Simulation summary

According to DFT (r2SCAN), HfWTi3C5 (space group R3m) has a near-Fermi-level density of states (DOS, window half-width ≈ 0.2 eV) of 0.217 states/eV per atom. At the AM05 level, MgSc2N (space group P63/mmc) shows a near-Fermi-level density of states (DOS, window half-width ≈ 0.2 eV) of 1.000 states/eV per atom. At the DFT (r2SCAN) level, Cu5RhPt2 (space group P3m1) shows a near-Fermi-level density of states (DOS, window half-width ≈ 0.2 eV) of 0.570 states/eV per atom. At the DFT (r2SCAN) level, ScPtAuCu (space group Pmmm) (+2.25% biaxial strain in the (001) plane) (remark: doubtful) shows a near-Fermi-level density of states (DOS, window half-width ≈ 0.2 eV) of 0.573 states/eV per atom. According to hybrid DFT (HSE06), Rh2CoCuAl4 (space group R-3m) has a near-Fermi-level density of states (DOS, window half-width ≈ 0.2 eV) of 0.384 states/eV per atom. At the DFT (r2SCAN) level, Ti3Rh2Cu2Al (space group Pmm2) shows a near-Fermi-level density of states (DOS, window half-width ≈ 0.2 eV) of 0.786 states/eV per atom. At the DFT (PBEsol) level, CaMgPd2Si2 (space group P-3m1) (uniaxial strain ε = +1% along [11-20]) shows a near-Fermi-level density of states (DOS, window half-width ≈ 0.2 eV) of 0.423 states/eV per atom, a strain energy of 0.882 meV per atom and a σ (uniaxial, tension positive) of 1.404 GPa. According to DFT (PBEsol), V3C (space group Pmmn) has a near-Fermi-level density of states (DOS, window half-width ≈ 0.2 eV) of 0.604 states/eV per atom and a ΔE relative to Cmcm of 50.07 meV per atom. At the DFT (PBEsol) level, HfMoSi2C4 (space group P3m1) shows a near-Fermi-level density of states (DOS, window half-width ≈ 0.2 eV) of 0.314 states/eV per atom. At the AM05 level, Fe3Co2Sn3 (space group R3m) (at 3 GPa) shows a near-Fermi-level density of states (DOS, window half-width ≈ 0.2 eV) of 0.599 states/eV per atom, a spin polarisation near the Fermi level of 8.58 % and a maximum local spin moment of 2.755 μ_B. According to WC, Ti5Nb4Ir (space group P4/mmm) (keeping the Ti5Mo4Ir lattice) has a near-Fermi-level density of states (DOS, window half-width ≈ 0.2 eV) of 1.323 states/eV per atom. According to AM05, AlMo2Mn (space group F-43m) (remark: not the ground state) has a near-Fermi-level density of states (DOS, window half-width ≈ 0.2 eV) of 0.873 states/eV per atom, a mean carrier speed at the Fermi energy of 2.710 10⁵ m/s, a spin polarisation near the Fermi level of -40.87 % and a maximum local spin moment of 1.665 μ_B.